First-principles data

- bare c-TaN(100) (distorted), reaction Ru(acac)3 → Ru(acac)2* + acac* (Ru(acac)3 = tris(acetylacetonato)ruthenium), surface cell area 1.54 nm²: optB88-vdW//r²SCAN+rVV10 (remark: r2SCAN+rVV10 missed its lab check on barriers; a structure isn't fully relaxed; from a constrained structure, not a true saddle; its electronic state is in doubt; the ideal slab's distortion is peculiar to this cell) transition-state energy (relative to the separated reactants) -5.85 eV
- amorphous SiO2 with 4.1×10¹⁴ OH/cm², reaction [C6H5O]* + Ru(EtCp)2 → EtCp* + [C6H5O]Ru(EtCp) (Ru(EtCp)2 = bis(ethylcyclopentadienyl)ruthenium) at a full inhibitor layer of phenol (bound by phenol + OH* → C6H5O* + H2O; 4.1 per nm²), surface cell area 1.45 nm²: ωB97M-V//r²SCAN+rVV10 (remark: not checked against measurements; from a constrained structure, not a true saddle; one patch of a glass that a learned potential made; the slab has a lower form) transition-state energy (relative to the separated reactants) 4.63 eV, activation barrier (from the adsorbed state) 5.71 eV
- amorphous Si3N4 film surface with NH2 and NH site densities of 4.3 and 4.3 nm⁻², respectively, reaction N-H* + Hf(NMe2)4 → N-Hf(NMe2)3* + HNMe2 (Hf(NMe2)4 = tetrakis(dimethylamido)hafnium) at a full inhibitor layer of benzoic acid (bound by PhCOOH + NH2* → C7H5O2* + NH3; 4.3 per nm²), less one molecule per cell,, surface cell area 1.16 nm²: r²SCAN+rVV10 (remark: not checked against measurements; a higher saddle may lie on the way; its edge-sharing tetrahedra may be unusually reactive; one patch of a glass that a learned potential made; the slab has a lower form) transition-state energy (relative to the separated reactants) 2.89 eV, activation barrier (from the adsorbed state) 3.61 eV, shift of the transition-state energy by the inhibitor (inhibited less uninhibited surface, each at its best site) 3.80 eV
- OH-covered wurtzite CoO(0001) (5.7 bridging OH/nm²) as a model for the native oxide on Co, reaction MoO2Cl2 → MoO2Cl* + Cl* at a full inhibitor layer of butylphosphonic acid (bound by BuPO3H2 → PC4H10O3* + H*; 2.8 per nm²), surface cell area 1.40 nm²: HSE06-D3(BJ)//r²SCAN+rVV10 (remark: not checked against measurements) transition-state energy (relative to the separated reactants) 0.01 eV, activation barrier (from the adsorbed state) 1.29 eV, shift of the transition-state energy by the inhibitor (inhibited less uninhibited surface, each at its best site) 2.58 eV, reaction energy (from the separated reactants to the adsorbed products) -0.92 eV
- TiN(111), with a full layer of O in the places of the next N, and H on one O in three, carrying the product of O-H* + Ru(dmbd)(CO)3 → O-Ru(CO)3(dmbd·H)*, reaction Ru(CO)3(dmbd·H)* + H2 → RuH(CO)3* + dmbd·H2, surface cell area 0.93 nm²: optB88-vdW//r²SCAN+rVV10 (remark: not checked against measurements; a higher saddle may lie on the way; the reference surface relaxed to a lower form) transition-state energy (relative to the separated reactants) 0.76 eV
- bare copper(111), reaction Ru(chd)(CO)3 → Ru(chd)(CO)2* + CO* (Ru(chd)(CO)3 = tricarbonyl(1,3-cyclohexadiene)ruthenium) at a full inhibitor layer of 3-hexyne (bound by hexyne → C6H9* + ½ H2; 2.7 per nm²), less one molecule per cell,, surface cell area 1.48 nm²: rev-vdW-DF2//r²SCAN+rVV10 (remark: not checked against measurements; the inhibitors move aside, over an unknown barrier) transition-state energy (relative to the separated reactants) -0.08 eV, activation barrier (from the adsorbed state) 0.62 eV, shift of the transition-state energy by the inhibitor (inhibited less uninhibited surface, each at its best site) 0.36 eV, reaction energy (from the separated reactants to the adsorbed products) -0.72 eV
- bare tungsten(110), reaction [C4H9S]* + Mo(NtBu)2(NMe2)2 → NMe2* + [C4H9S]Mo(NtBu)2(NMe2) (Mo(NtBu)2(NMe2)2 = bis(tert-butylimido)bis(dimethylamido)molybdenum) at a full inhibitor layer of butanethiol (bound by BuSH → C4H9S* + ½ H2; 6.1 per nm²), surface cell area 1.48 nm²: optB88-vdW//r²SCAN+rVV10 (remark: not checked against measurements; an inhibitor lifts off the surface, over an unknown barrier; from a constrained structure, not a true saddle) transition-state energy (relative to the separated reactants) 7.71 eV, activation barrier (from the adsorbed state) 8.53 eV
- amorphous WO3 with an OH density of 4.1 nm⁻², as a model of native W oxide, reaction C5H13O3Si* + H2 → C5H14O3Si + H* at a full inhibitor layer of trimethoxy(propyl)silane (bound by Si(nPr)(OMe)3 + H* → SiC5H13O2* + CH4O; 2.0 per nm²), surface cell area 1.46 nm²: ωB97M-V//r²SCAN+rVV10 (remark: r2SCAN+rVV10 missed its lab check on layers' densities and losses; one patch of a glass that a learned potential made; the reference surface relaxed to a lower form) transition-state energy (relative to the separated reactants) 2.20 eV, reaction energy (from the separated reactants to the adsorbed products) 1.26 eV, reaction energy (from the separated reactants to the separated products) 2.19 eV, desorption energy of the gaseous product 0.94 eV
- hydroxylated wz-ZnO(0001) slab with a bridging OH surface density of 5.6 nm⁻², reaction O-H* + Ru(EtCp)2 → O-Ru(EtCp)* + EtCpH (Ru(EtCp)2 = bis(ethylcyclopentadienyl)ruthenium) at a full inhibitor layer of (dimethylamino)trimethylsilane (bound by SiMe3(NMe2) + H* → SiC3H9* + C2H7N; 2.8 per nm²), less one molecule per cell,, surface cell area 1.44 nm²: r²SCAN+rVV10 (remark: not checked against measurements; an unconfirmed saddle; the polar slab has an unscreened field) transition-state energy (relative to the separated reactants) 1.43 eV, activation barrier (from the adsorbed state) 2.46 eV, shift of the transition-state energy by the inhibitor (inhibited less uninhibited surface, each at its best site) 0.67 eV
- amorphous InGaZnO4 with 6.9×10¹⁴ OH/cm², reaction Ru(tmm)(CO)3 → Ru(tmm)(CO)2* + CO (Ru(tmm)(CO)3 = tricarbonyl(trimethylenemethane)ruthenium) at a full inhibitor layer of aniline (bound by aniline + OH* → C6H6N* + H2O; 4.3 per nm²), less one molecule per cell,, surface cell area 1.16 nm²: r²SCAN+rVV10 (remark: not checked against measurements; a higher saddle may lie on the way; one patch of a glass that a learned potential made; the slab has a lower form) transition-state energy (relative to the separated reactants) 2.38 eV, activation barrier (from the adsorbed state) 3.07 eV, shift of the transition-state energy by the inhibitor (inhibited less uninhibited surface, each at its best site) 1.71 eV
- bare cobalt(0001), reaction HfCl4 → HfCl3* + Cl* at a full inhibitor layer of butylphosphonic acid (bound by BuPO3H2 → PC4H10O3* + ½ H2; 5.4 per nm²), less one molecule per cell,, surface cell area 1.47 nm²: rev-vdW-DF2//r²SCAN+rVV10 (remark: not checked against measurements; from a constrained structure, not a true saddle; the inhibitors move aside, over an unknown barrier; the top may be a constrained point on the way into the layer) transition-state energy (relative to the separated reactants) -0.02 eV, shift of the transition-state energy by the inhibitor (inhibited less uninhibited surface, each at its best site) 1.72 eV
- bare molybdenum(110), reaction Mo(PhEt)2 → Mo(PhEt)* + PhEt* (Mo(PhEt)2 = bis(ethylbenzene)molybdenum) at a full inhibitor layer of acetylacetone (enol) (bound by Hacac → C5H7O2* + ½ H2; 3.3 per nm²), less one molecule per cell,, surface cell area 1.54 nm²: optB88-vdW//r²SCAN+rVV10 (remark: not checked against measurements; from a constrained structure, not a true saddle; the top may be a constrained point on the way into the layer) transition-state energy (relative to the separated reactants) 1.73 eV
- model native oxide of Mo: a-MoO3, 4.1 OH nm⁻², reaction O-H* + Ru(EtCp)2 → O-Ru(EtCp)* + EtCpH (Ru(EtCp)2 = bis(ethylcyclopentadienyl)ruthenium) at a full inhibitor layer of butanethiol (bound by BuSH + OH* → C4H9S* + H2O; 4.1 per nm²), less one molecule per cell,, surface cell area 1.46 nm²: r²SCAN+rVV10 (remark: not checked against measurements; a spectator ligand has slipped on or left its metal; from a constrained structure, not a true saddle; one patch of a glass that a learned potential made) transition-state energy (relative to the separated reactants) 0.88 eV, activation barrier (from the adsorbed state) 1.87 eV, shift of the transition-state energy by the inhibitor (inhibited less uninhibited surface, each at its best site) 1.01 eV
- amorphous HfO2 with 6.7×10¹⁴ OH/cm², reaction Hf(NO3)4 → Hf(NO3)3* + NO3* at a full inhibitor layer of acetic acid (bound by AcOH + OH* → C2H3O2* + H2O; 6.7 per nm²), less one molecule per cell,, surface cell area 1.19 nm²: ωB97M-V//r²SCAN+rVV10 (remark: not checked against measurements; an unconfirmed saddle; one patch of a glass that a learned potential made) transition-state energy (relative to the separated reactants) -0.25 eV, activation barrier (from the adsorbed state) 1.45 eV, shift of the transition-state energy by the inhibitor (inhibited less uninhibited surface, each at its best site) 2.13 eV
- disordered RuO2 layer on Ru(0001), with 3.8 OH per nm² (a model of ruthenium's native oxide), reaction HfCpCl3 → Hf(C5H5)Cl2* + Cl* (HfCpCl3 = trichloro(cyclopentadienyl)hafnium), surface cell area 1.57 nm²: r²SCAN+rVV10 (remark: this method missed its lab check on barriers; an unconfirmed saddle; one patch of a glass that a learned potential made) transition-state energy (relative to the separated reactants) -1.77 eV
- bare Ru(0001), reaction [C6H5O]* + Hf(NMe2)4 → NMe2* + [C6H5O]Hf(NMe2)3* (Hf(NMe2)4 = tetrakis(dimethylamido)hafnium) at a full inhibitor layer of phenol (bound by phenol → C6H5O* + ½ H2; 2.5 per nm²), less one molecule per cell,, 1.57 nm² cell: optB88-vdW//r²SCAN+rVV10 (remark: not checked against measurements; an unconfirmed saddle) transition-state energy (relative to the separated reactants) -0.17 eV, activation barrier (from the adsorbed state) 1.03 eV
- amorphous Al2O3 with 7.2×10¹⁴ OH/cm², reaction O-[C5H10F3Si]* + MoO2Cl2 → O-MoO2Cl* + [C5H10F3Si]Cl at a full inhibitor layer of (dimethylamino)dimethyl(3,3,3-trifluoropropyl)silane (bound by SiMe2(C2H4CF3)(NMe2) + H* → SiC5H10F3* + C2H7N; 1.8 per nm²), less one molecule per cell,, surface cell area 1.11 nm²: HSE06-D3(BJ)//r²SCAN+rVV10 (remark: not checked against measurements; one patch of a glass that a learned potential made; the slab has a lower form) transition-state energy (relative to the separated reactants) 0.02 eV, activation barrier (from the adsorbed state) 1.63 eV, reaction energy (from the separated reactants to the adsorbed products) -1.19 eV, reaction energy (from the separated reactants to the separated products) -0.51 eV
- AlN(0001) terminated by 75% Al-NH2 and 25% Al-NH3, following the surface step N-H(s) + MoOF4 → N-MoOF3(s) + HF, reaction MoOF3* + H2 → MoHF3(OH)*, surface cell area 1.00 nm²: HSE06-D3(BJ)//r²SCAN+rVV10 (remark: not checked against measurements; the polar slab has an unscreened field; the precursor's own reaction is doubtful; the reference surface relaxed to a lower form) transition-state energy (relative to the separated reactants) 1.84 eV, reaction energy (from the separated reactants to the adsorbed products) 0.66 eV